First-principles data

Compound & Symmetry & System & measured & Method & Remark & Result \\
\hline
ZrLi (100) surface & P4/nmm & 4.5 Å film & - & DFT (LDA) & - & work function 3.5 eV \\
bcc Fe & Im-3m & (001) surface, 9.9 Å film & Fe (Im-3m): mean surface energy 1.95 J/m² (in ultra high vacuum or helium) & EAM (force field) & - & surface energy 1.8 J/m² \\
Hg4SnGeSe8 & C2 & neutral Hg vacancy (site 3 of 3), 28-atom cell & - & DFT (r2SCAN) & - & calculated widest gap near the Fermi level 0.660 eV; calculated gap between filled and empty levels 0.660 eV \\
Ga3AlP2As2 & P3m1 & neutral gallium-on-arsenic antisite defect (site 2 of 2), 32-atom cell & - & DFT (PBEsol) & - & mean outward shift of the defect site's first shell of neighbours 0.004 Å; largest shift of a host atom 0.069 Å \\
GaAlSb2 (11-20) surface & R3m & 8.7 Å film & - & HSE06@PBE & - & calculated band gap 1.1 eV \\
anatase-type ZrO2 (001) surface & - & 13.5 Å film & - & HSE06@PBE & - & ionization energy 7.1 eV \\
AuAl (010) surface & P2_1/m & 5.2 Å film & - & DFT (PBEsol) & doubtful: it includes the strain energy of another functional's geometry & surface energy 1.2 J/m² \\
Al4Te2SeS & - & arsenic incorporated on the sulfur sublattice in a sheet, 1 in 4 & - & DFT (LDA) & - & net spin moment of the cell 1 μB; largest spin moment on one atom 0.465 μB \\
WPN & P3m1 & - & - & PET-OMat-S (machine-learned potential) & - & elastic Debye temperature 522.4 K \\
Sc3In2AlN6 (100) surface & C2/m & 13.5 Å film & - & DFT (PBE) & - & electron affinity 2.4 eV \\
ZrSiC2 & P3m1 & neutral Si-on-Zr antisite (site 3 of 3), 36-atom cell & - & DFT (PBEsol) & - & mean outward shift of the defect site's first shell of neighbours -0.212 Å; largest shift of a host atom 0.261 Å \\
AuInSn (110) surface & I4mm & 9.3 Å film & - & DFT (PBE) & - & mean distance to the nearest neighbour 2.859 Å; distance between the film's outermost nuclei 7.540 Å; shortest distance between two atoms 2.835 Å \\
Ti2SiGe3 (100) surface & C2 & 8.7 Å film & - & DFT (r2SCAN) & - & density of states within about 0.2 eV of the Fermi level 0.496 states/eV per atom \\
Li2Fe2CS & P4mm & arsenic incorporated on the carbon sublattice, 1 in 4 & - & DFT (PBEsol) & - & lattice constant a 3.565 Å; lattice constant c 5.509 Å; mean distance from the doped site to its 4 nearest neighbours 2.314 Å; change in volume per atom 6.127 % \\
GeSi7 & R3m & neutral interstitial oxygen, 32-atom cell & - & DFT (PBEsol) & - & largest shift of a host atom 0.362 Å \\
Pb2Sn4Se3Te3 & P2/m & - & - & DFT (PBEsol) & - & lattice constant a 7.539 Å; lattice constant b 4.365 Å; lattice constant c 10.71 Å \\